Task: estimate the r2SCAN + SOC result for electrons as charge carriers in ordered Ba1.5Sr0.5Ge (space group Ibam) (remark: The undoped crystal's own electrons and holes change the coefficient by 10 μV/K or more up to 10¹⁸ per cm³ at 300 K, up to 10¹⁹ at 600 K and up to 10²⁰ at 900 K, and the second set's often at heavier doping and lower temperature too. Those values hang on the gap, and on giving electrons and holes the same relaxation time. r2SCAN usually makes a gap too narrow. HSE06 gives these bands a gap of 0.24 eV).
Answer: S at carrier concentration 1e+18 cm⁻³ and T = 600 K -62 μV K⁻¹, S at carrier concentration 1e+19 cm⁻³ and T = 600 K -132 μV K⁻¹, S at carrier concentration 1e+20 cm⁻³ and T = 600 K -92 μV K⁻¹ and S at carrier concentration 1e+21 cm⁻³ and T = 600 K -69 μV K⁻¹

Q: What does r2SCAN + SOC give for electrons as charge carriers in Ca7NbSi2N9 (space group P2_1/m)?
A: The S at carrier concentration 1e+18 cm⁻³ and T = 600 K is -574 μV K⁻¹, the S at carrier concentration 1e+19 cm⁻³ and T = 600 K is -376 μV K⁻¹, the S at carrier concentration 1e+20 cm⁻³ and T = 600 K is -188 μV K⁻¹ and the S at carrier concentration 1e+21 cm⁻³ and T = 600 K is -41 μV K⁻¹.

Q: What does HSE06 + SOC give for hole carriers in ordered Sr0.75Ca0.25Te (space group Cmmm)?
A: The S at carrier concentration 1e+18 cm⁻³ and T = 600 K is 546 μV K⁻¹, the S at carrier concentration 1e+19 cm⁻³ and T = 600 K is 350 μV K⁻¹, the S at carrier concentration 1e+20 cm⁻³ and T = 600 K is 167 μV K⁻¹ and the S at carrier concentration 1e+21 cm⁻³ and T = 600 K is 52 μV K⁻¹.

Q: What does HSE06 + SOC give for electrons in Al2S3 (space group R-3c)?
A: The S at carrier concentration 1e+18 cm⁻³ and T = 600 K is -546 μV K⁻¹, the S at carrier concentration 1e+19 cm⁻³ and T = 600 K is -349 μV K⁻¹, the S at carrier concentration 1e+20 cm⁻³ and T = 600 K is -165 μV K⁻¹ and the S at carrier concentration 1e+21 cm⁻³ and T = 600 K is -73 μV K⁻¹.

Q: What does r2SCAN + SOC give for electrons as charge carriers in 1:2 ordered perovskite Ba3MgTa2O9?
A: The S at carrier concentration 1e+18 cm⁻³ and T = 600 K is -623 μV K⁻¹, the S at carrier concentration 1e+19 cm⁻³ and T = 600 K is -427 μV K⁻¹, the S at carrier concentration 1e+20 cm⁻³ and T = 600 K is -250 μV K⁻¹ and the S at carrier concentration 1e+21 cm⁻³ and T = 600 K is -127 μV K⁻¹.

Task: estimate the r2SCAN + SOC result for electrons as charge carriers in pseudocubic Si3P4 (space group P-43m) (remark: The undoped crystal's own electrons and holes change the coefficient by 10 μV/K or more up to 10¹⁸ per cm³ at 600 K and up to 10¹⁹ at 900 K, and the second set's often at heavier doping and lower temperature too. Those values hang on the gap, and on giving electrons and holes the same relaxation time. r2SCAN usually makes a gap too narrow. HSE06 gives these bands a gap of 1.02 eV).
Answer: S at carrier concentration 1e+18 cm⁻³ and T = 600 K -459 μV K⁻¹, S at carrier concentration 1e+19 cm⁻³ and T = 600 K -386 μV K⁻¹, S at carrier concentration 1e+20 cm⁻³ and T = 600 K -199 μV K⁻¹ and S at carrier concentration 1e+21 cm⁻³ and T = 600 K -74 μV K⁻¹

Q: What does r2SCAN + SOC give for electrons as charge carriers in NaAlH4 (space group I4_1/a)?
A: The S at carrier concentration 1e+18 cm⁻³ and T = 600 K is -631 μV K⁻¹, the S at carrier concentration 1e+19 cm⁻³ and T = 600 K is -435 μV K⁻¹, the S at carrier concentration 1e+20 cm⁻³ and T = 600 K is -256 μV K⁻¹ and the S at carrier concentration 1e+21 cm⁻³ and T = 600 K is -134 μV K⁻¹.

Q: What does r2SCAN + SOC give for electrons as charge carriers in Y2O2(CN2) (space group P-3m1)?
A: The S at carrier concentration 1e+18 cm⁻³ and T = 600 K is -578 μV K⁻¹, the S at carrier concentration 1e+19 cm⁻³ and T = 600 K is -381 μV K⁻¹, the S at carrier concentration 1e+20 cm⁻³ and T = 600 K is -200 μV K⁻¹ and the S at carrier concentration 1e+21 cm⁻³ and T = 600 K is -97 μV K⁻¹.

Q: What does HSE06 + SOC give for holes in CuSi2P3 (space group Cc)?
A: The S at carrier concentration 1e+18 cm⁻³ and T = 600 K is 622 μV K⁻¹, the S at carrier concentration 1e+19 cm⁻³ and T = 600 K is 424 μV K⁻¹, the S at carrier concentration 1e+20 cm⁻³ and T = 600 K is 228 μV K⁻¹ and the S at carrier concentration 1e+21 cm⁻³ and T = 600 K is 59 μV K⁻¹.

Task: estimate the HSE06 + SOC result for hole carriers in rock-salt MgSe (space group Fm-3m).
Answer: S at carrier concentration 1e+18 cm⁻³ and T = 600 K 661 μV K⁻¹, S at carrier concentration 1e+19 cm⁻³ and T = 600 K 464 μV K⁻¹, S at carrier concentration 1e+20 cm⁻³ and T = 600 K 272 μV K⁻¹ and S at carrier concentration 1e+21 cm⁻³ and T = 600 K 118 μV K⁻¹

Task: estimate the HSE06 + SOC result for electrons as charge carriers in Zn2InPN4 (space group Pmn2_1).
Answer: S at carrier concentration 1e+18 cm⁻³ and T = 600 K -424 μV K⁻¹, S at carrier concentration 1e+19 cm⁻³ and T = 600 K -232 μV K⁻¹ and S at carrier concentration 1e+20 cm⁻³ and T = 600 K -81 μV K⁻¹

Q: What does r2SCAN + SOC give for electrons as charge carriers in ordered YAgTe0.5Se1.5 (space group Cm)?
A: The S at carrier concentration 1e+18 cm⁻³ and T = 600 K is -522 μV K⁻¹, the S at carrier concentration 1e+19 cm⁻³ and T = 600 K is -328 μV K⁻¹, the S at carrier concentration 1e+20 cm⁻³ and T = 600 K is -158 μV K⁻¹ and the S at carrier concentration 1e+21 cm⁻³ and T = 600 K is -80 μV K⁻¹.